tungsten molybdenum nitride W2MoN3 in R32, #155, R32 atomic arrangement with 42% mixed pairs; r²SCAN (remark: doubtful: it includes the strain energy of another functional's geometry); energy difference ΔE with respect to the R32 arrangement having 67% dissimilar-atom pairs: -4.018 meV per atom